{"compound": "InN3Sc2", "space_group": "P-3m1, #164", "system": "at 3 GPa", "method": "DFT-PBEsol", "calculated VBM–CBM gap [eV]": 0.97}
{"compound": "HfO6SnSr2", "space_group": "P4/m, #83", "system": "at 4 GPa", "method": "HSE06@PBE", "calculated VBM–CBM gap [eV]": 5.60}